Q: What does r²SCAN give for Al4As3In2PSb2 [C2, no. 5]?
A: The volume is 26.2 Å3/atom.

Q: What does PBEsol give for ordered In0.25Ga0.75As [Pmm2, no. 25] (-1% (010) biaxial strain)?
A: The volume is 23.6 Å3/atom.

Q: What does PET-MAD-S 1.6 (machine-learned potential) give for MgS4W [P2/c, no. 13]?
A: The volume is 20.2 Å3/atom.

Task: estimate the optPBE-vdW result for NbRu4Ti2W [P4/mmm, no. 123].
Answer: volume 15.2 Å3/atom

Q: What does HSE06 give for AgCdCuS3SeSn [P1, no. 1] (+1.5% (010) biaxial strain)?
A: The volume is 24.2 Å3/atom.

Q: What does MS1 give for ordered GaAs0.5Sb0.5 [P3m1, no. 156] (-1.2% uniaxial deformation along [11-20])?
A: The volume is 25.8 Å3/atom.

Task: estimate the r²SCAN result for AlN2Y [P3m1, no. 156] (+1.5% uniaxial deformation along [1-100]).
Answer: volume 14.3 Å3/atom

Q: What does r²SCAN+SOC give for F6LaW [Fm-3m, no. 225]?
A: The volume is 21.0 Å3/atom.

Task: estimate the r²SCAN result for MgO4Ru [Pnc2, no. 30] (+1.6% (001) biaxial strain).
Answer: volume 10.6 Å3/atom

Task: estimate the r²SCAN result for SrCdH2O2F2 [Pm].
Answer: volume 13.0 Å3/atom

Task: estimate the PBEsol result for IrNiSi [P42/mmc, no. 131].
Answer: volume 13.4 Å3/atom

Q: What does r²SCAN+rVV10+SOC give for Rh4Sn3Pb5 [P-43m] (+2.4% uniaxial strain along [110])?
A: The volume is 22.8 Å3/atom.

Task: estimate the AM05 result for BIn3N2P2 [P3m1, no. 156].
Answer: volume 16.8 Å3/atom

Q: What does HSE06+D3(BJ) give for ordered Hf0.75Zr0.25Se1.5Te0.5 [P2/m, no. 10]?
A: The volume is 25.0 Å3/atom.

Q: What does r²SCAN+rVV10 give for ordered Hf0.5Zr1.5ZnIn [I4mm, no. 107]?
A: The volume is 19.7 Å3/atom.

Q: What does optPBE-vdW give for Au2B [P63/mmc, no. 194]?
A: The volume is 15.0 Å3/atom.

Task: estimate the r²SCAN result for zincblende beryllium selenide.
Answer: volume 17.2 Å3/atom

Task: estimate the SevenNet-0 (machine-learned potential) result for ordered Mo0.5W2.5Co [P-4m2, no. 115].
Answer: volume 14.9 Å3/atom

Q: What does PBEsol give for CsScGeBr6 [P312] (at 4 GPa)?
A: The volume is 30.4 Å3/atom.

Task: estimate the HSE06 result for Cu5Pd3 [Cmmm, no. 65] (+0.8% uniaxial deformation along [001]).
Answer: volume 13.2 Å3/atom

Task: estimate the PET-OMat-S (machine-learned potential) result for tantalum monosulfide (TaS) [P63/mmc, no. 194].
Answer: volume 15.4 Å3/atom

Q: What does HSE06 give for ordered Hg0.75Zn0.25S [R3m, no. 160]?
A: The volume is 24.4 Å3/atom.

Task: estimate the PBEsol result for AuCuLaPd [Pmmm, no. 47].
Answer: volume 19.1 Å3/atom

Task: estimate the rMS-RPBEl result for Cu2Ti [P6/mmm, no. 191].
Answer: volume 13.1 Å3/atom